Simulation summary

## L12 Al3Zr(111) with 7.8 O atoms per nm², deposited at random and annealed, sample-averaged (N = 2), 116 Å² surface area per cell
PBEsol + Boltzmann transport results
remark: the same calculation in r2SCAN missed its lab check on pure metals; a wider cell would probably scatter more
surface diffuseness 1 − p (0 = fully specular): 0.633
thickness-normalized surface resistivity contribution, Δρ·t per surface, thick film: 10.91 μΩ cm nm

## D019 Al3Y(0001) with 8.0 O atoms per nm², deposited at random and annealed, sample-averaged (N = 2), 137 Å² surface area per cell
r²SCAN + Boltzmann transport results
remark: this method missed its lab check on pure metals
surface diffuseness 1 − p (0 = fully specular): 0.706
thickness-normalized surface resistivity contribution, Δρ·t per surface, thick film: 42.34 μΩ cm nm

## Al3Li(111) (AuCu3 structure type) with 1 O_ads per cell, periodic surface cell of 111 Å²
LAK + Boltzmann transport results
remark: the same calculation in r2SCAN missed its lab check on pure metals
surface diffuseness 1 − p (0 = fully specular): 0.687
thickness-normalized surface resistivity contribution, Δρ·t per surface, thick film: 10.12 μΩ cm nm
σ_diff per defect: 0.3 Å²
added resistivity × thickness versus the clean surface, scaled to one defect per nm²: 0.04 μΩ cm nm

## H-covered bcc Mo(100) (8.2 H/nm², random deposition followed by annealing), sample-averaged (N = 2), 159 Å² surface area per cell
PBEsol + Boltzmann transport results
remark: the same calculation in r2SCAN missed its lab check; the bare face reconstructs in this cell
surface diffuseness 1 − p (0 = fully specular): 0.856
thickness-normalized surface resistivity contribution, Δρ·t per surface, thick film: 10.48 μΩ cm nm